Computed values

Ta2CoAl3 (R-3m) by DFT (r2SCAN) → elongation of the equilibrium shape 1.16, flatness of the equilibrium shape 1, share of the equilibrium shape on its main form of face 24 %, mean surface energy of the equilibrium shape 2.383 J/m², formation energy of a 5 nm particle -0.162 eV per atom, sphericity of the equilibrium shape 0.97
MgHg2CdTe4 (I-42m) by r²SCAN+rVV10 → elongation of the equilibrium shape 1, flatness of the equilibrium shape 1.434, share of the equilibrium shape on its main form of face 38 %, mean surface energy of the equilibrium shape 0.31 J/m², formation energy of a 5 nm particle -0.367 eV per atom, sphericity of the equilibrium shape 0.88
orthorhombic strontium digermanide by r²SCAN+rVV10 → elongation of the equilibrium shape 1.018, flatness of the equilibrium shape 1, share of the equilibrium shape on its main form of face 24 %, mean surface energy of the equilibrium shape 0.68 J/m², formation energy of a 5 nm particle -0.428 eV per atom, sphericity of the equilibrium shape 0.96
ThNi5 (P6/mmm, No. 191) by DFT (r2SCAN) → elongation of the equilibrium shape 1.16, flatness of the equilibrium shape 1, share of the equilibrium shape on its main form of face 29 %, mean surface energy of the equilibrium shape 2.136 J/m², formation energy of a 5 nm particle -0.136 eV per atom, sphericity of the equilibrium shape 0.97
Ni3(O2)4 (R-3) by DFT (r2SCAN) → elongation of the equilibrium shape 1, flatness of the equilibrium shape 1.16, mean surface energy of the equilibrium shape 0.83 J/m², formation energy of a 5 nm particle -0.487 eV per atom
Nb3Te4S2 (C2/m, No. 12) by r²SCAN+D4 → elongation of the equilibrium shape 1.09, flatness of the equilibrium shape 3.2, share of the equilibrium shape on its main form of face 57 %, mean surface energy of the equilibrium shape 0.31 J/m², formation energy of a 5 nm particle -0.687 eV per atom, sphericity of the equilibrium shape 0.72
Sc3S2 (R-3m, No. 166) by DFT (r2SCAN) → elongation of the equilibrium shape 1.2, flatness of the equilibrium shape 1, share of the equilibrium shape on its main form of face 100 %, mean surface energy of the equilibrium shape 0.73 J/m², formation energy of a 5 nm particle -1.556 eV per atom, sphericity of the equilibrium shape 0.80
UZr2N3 (Pnma, No. 62) by DFT (r2SCAN) → elongation of the equilibrium shape 1.08, flatness of the equilibrium shape 1.03, share of the equilibrium shape on its main form of face 36 %, mean surface energy of the equilibrium shape 1.506 J/m², formation energy of a 5 nm particle -1.625 eV per atom, sphericity of the equilibrium shape 0.84
Zn2Ge3O8 (P4_332, No. 212) by DFT (r2SCAN) → elongation of the equilibrium shape 1, flatness of the equilibrium shape 1, mean surface energy of the equilibrium shape 1.17 J/m², formation energy of a 5 nm particle -1.679 eV per atom, sphericity of the equilibrium shape 0.95
Ti2ZnN (Cmcm) by DFT (r2SCAN) → elongation of the equilibrium shape 1.01, flatness of the equilibrium shape 1.166, share of the equilibrium shape on its main form of face 38 %, mean surface energy of the equilibrium shape 1.89 J/m², formation energy of a 5 nm particle -0.979 eV per atom, sphericity of the equilibrium shape 0.90
Ta3S4 (P6_3/m, No. 176) by r²SCAN+rVV10 → elongation of the equilibrium shape 1.21, flatness of the equilibrium shape 1, share of the equilibrium shape on its main form of face 45 %, mean surface energy of the equilibrium shape 1.085 J/m², formation energy of a 5 nm particle -0.992 eV per atom, sphericity of the equilibrium shape 0.95
Cs3CoBr5 (I4/mcm, No. 140) by r²SCAN+rVV10 → elongation of the equilibrium shape 1.33, flatness of the equilibrium shape 1, share of the equilibrium shape on its main form of face 32 %, mean surface energy of the equilibrium shape 0.24 J/m², formation energy of a 5 nm particle -1.553 eV per atom, sphericity of the equilibrium shape 0.935
LaAlSi2 (P-3m1) by DFT (r2SCAN) → elongation of the equilibrium shape 1, flatness of the equilibrium shape 1.017, share of the equilibrium shape on its main form of face 54 %, mean surface energy of the equilibrium shape 0.84 J/m², formation energy of a 5 nm particle -0.413 eV per atom, sphericity of the equilibrium shape 0.91
Mn3Co20B6 (Fm-3m, No. 225) by DFT (r2SCAN) → elongation of the equilibrium shape 1, flatness of the equilibrium shape 1, mean surface energy of the equilibrium shape 2.49 J/m², formation energy of a 5 nm particle 0.056 eV per atom, sphericity of the equilibrium shape 0.97
PrPt3P (P4/nmm) by DFT (r2SCAN) → elongation of the equilibrium shape 1.15, flatness of the equilibrium shape 1, share of the equilibrium shape on its main form of face 90 %, mean surface energy of the equilibrium shape 1.06 J/m², formation energy of a 5 nm particle -0.925 eV per atom, sphericity of the equilibrium shape 0.88
BaTe2O6 (Cmcm, No. 63) by DFT (r2SCAN) → elongation of the equilibrium shape 1.23, flatness of the equilibrium shape 1.16, share of the equilibrium shape on its main form of face 39 %, mean surface energy of the equilibrium shape 0.711 J/m², formation energy of a 5 nm particle -1.595 eV per atom, sphericity of the equilibrium shape 0.92